crystal  symmetry  theory  remark  result
ordered Mg0.5Cd0.25Zn0.25Se  #121  HSE06  -  strongest Raman line above 50 cm⁻¹ in HSE06 67 cm⁻¹; scattering efficiency of the strongest Raman line above 50 cm⁻¹ in HSE06 129.1 10⁻⁹ per cm and steradian; scattering efficiency of all the Raman lines above 50 cm⁻¹, longitudinal ones aside, in HSE06 253.3 10⁻⁹ per cm and steradian; share of the strongest Raman line in the spectrum's area, in HSE06 51 %; highest vibration at Γ, without the longitudinal shift, in HSE06 291 cm⁻¹
TiSi2O6  #15  HSE06  with a line 71% as strong at 359 cm⁻¹  strongest Raman line above 50 cm⁻¹ in HSE06 501 cm⁻¹
CaCs2Cl4  #139  HSE06  with a line 85% as strong at 65 cm⁻¹  strongest Raman line above 50 cm⁻¹ in HSE06 185 cm⁻¹
CsCl2F  P4/mmm  HSE06  -  strongest Raman line above 50 cm⁻¹ in HSE06 486 cm⁻¹; scattering efficiency of the strongest Raman line above 50 cm⁻¹ in HSE06 2833.8 10⁻⁹ per cm and steradian; scattering efficiency of all the Raman lines above 50 cm⁻¹, longitudinal ones aside, in HSE06 2915.0 10⁻⁹ per cm and steradian; share of the strongest Raman line in the spectrum's area, in HSE06 97 %; highest vibration at Γ, without the longitudinal shift, in HSE06 486 cm⁻¹